Simulation summary

At the HISS level, O-deficient site (V_O) with added N close to the a-SiO2/a-InGaZnO4 interface (3.3 Å into the a-InGaZnO4 from interface 1) (remark: one site in one model; a metastable level in HSE06; the glass itself may hold the carrier; includes a wider rearrangement of the stack; its depth differs with its charge; the same calculation in HSE06 missed its lab check) shows a (+1/0) charge transition level above the a-InGaZnO4 VBM of 3.03 eV.
According to harmonic transition-state theory on rev-vdW-DF2, dissociation of adsorbed CCCC into 2 adsorbed C2 on the Al-terminated Al3Ta(110) surface (remark: this method missed its lab check on barriers) has a log₁₀ of the forward rate constant k_f (s⁻¹) at 200 °C of 6.0, a log₁₀ of the forward rate constant k_f (s⁻¹) at 300 °C of 7.3 and a log₁₀ of the forward rate constant k_f (s⁻¹) at 400 °C of 8.3.
At the RPBE + transition-state theory with r2SCAN vibrations level, interstitial Si in Ni2Si [Pnma] (remark: the same calculation in r2SCAN missed its lab check on diffusion in compounds; its lowest form is Si on Ni's site plus Ni interstitial) shows a log10(D_defect,a / cm² s⁻¹) at 300 °C of -8.1.
According to a collision-limit estimate on CCSD(T)//PBE0-D3(BJ), the gas-phase reaction SnF4(PMe3) → SnF4 + PMe3 (remark: not checked against measurements) has an upper bound on log10(k∞/s⁻¹) at 200 °C of 4.0, an upper bound on log10(k∞/s⁻¹) at 300 °C of 6.5 and an upper bound on log10(k∞/s⁻¹) at 400 °C of 8.2.
At the r2SCAN+rVV10 level, the reaction Hf(MeCp)2Me(OMe) → Hf(MeCp)2Me* + OMe* (Hf(MeCp)2Me(OMe) = methoxo(methyl)bis(methylcyclopentadienyl)hafnium) on clean Mo(110) surface (slab cell with a surface area of 1.12 nm²) (remark: crowded by its periodic images) shows a d_TS(Hf–O) of the bond cleaved in the reaction of 3.09 Å, a lower bound for the imaginary normal-mode frequency of the first-order saddle point of 138 cm^-1 and a zero-point correction to the TS energy referenced to the separated reactants of -0.22 eV.
According to RPBE-D3//r2SCAN+rVV10, O2 adsorbed on freestanding monolayer h-BN (not dissociated, surface concentration 0.74E14 cm-2) (remark: not checked against measurements) has an electronic adsorption energy ΔE_ads, exothermic negative of -0.09 eV.
According to a collision-limit estimate on r2SCAN-D4//PBE0-D3(BJ) with Lindemann falloff, the gas-phase reaction NbBr3 → NbBr2 + Br (remark: not checked against measurements) has a log k upper limit (base 10, k in s⁻¹) at 300 °C and 100 Pa N2 of -19.3.
At the LAK with a full core hole on r2SCAN geometries level, an O atom (neighbours Zn at 2.08 Å (which has 5 O), Zn at 2.09 Å (5 O), In at 2.10 Å (5 O), In at 2.12 Å (5 O)) in amorphous ternary oxide containing indium and zinc in a mole ratio of 1 to 3 (quenched, defect-free, sample ID 2, 1 eV broadening applied, energy calibrant: measured ZnO peak) (remark: such values missed their lab check; a learned potential made the glass) shows a leading-edge position of the O K-edge XAS at σ_abs = 0.25 Mb of 531.10 eV, an intensity-weighted mean energy of the O K-edge absorption (528–548 eV) of 538.58 eV, an O K-edge NEXAFS peak position (1st of 3) of 532.4 eV, an absorption peak position E_peak at the O K edge (peak 2 of 3) of 533.7 eV and a position of the 3rd of 3 oxygen K-edge X-ray absorption peaks of 539.2 eV.
According to rev-vdW-DF2, atomic P on the ferromagnetic Co(0001) surface (2.1 P atoms/nm², most stable site) (remark: this method missed its lab check on pure metals) has a P chemisorption energy (gas ref. PH3 − 3/2 H2, exothermic negative) of -1.52 eV.
At the B2GP-PLYP-D3(BJ)//ωB97X-D3(BJ) level, the gas-phase EI fragmentation pathway HOF + e⁻ → OH + F⁺ + 2e⁻ (remark: not checked against measurements) shows a thermochemical reaction threshold ΔE(0 K) of 19.22 eV.
At the DD-RSH-CAM level, Pd_i in hafnium oxide (HfO2) [Pca2_1, No. 29] (remark: a further charge may be stable; a lower state may be missing; this method missed its lab check) shows a highest thermodynamically stable charge state of 4 e and a q_min (lowest stable charge state) of -4 e.
At the ωB97M-V/SMD//B3LYP-D4 level, aqueous Si(CH3)2(OSi(CH3)3)-OSi(CH3)3 (pre-attack state, target bond denoted by the dash) shows a WBI(Si–O_leaving) of 0.74, an IAO atomic charge at the Si centre of 1.71 e, an intrinsic atomic orbital (IAO) charge of the departing oxygen of -1.00 e, a HOMO energy of -9.919 eV and an E_LUMO (possibly a diffuse state) of 0.981 eV.